- freestanding ZrO$_2$ membrane with (-111) faces and 6 cation layers, derived from the monoclinic P21/c polymorph, H$_2$O-covered faces (2 per face), doped with 2 Y on Zr sites and 1 O vacancy per 44 Å² cell, dopants one cation layer below the surface: PBEsol on r2SCAN+rVV10 geometries (remark: not checked against measurements) E$_{sol}$ vs. Y$_2$O$_3$ (bixbyite, consumed) and ZrO$_2$ (monoclinic, released) 0.425 eV per Y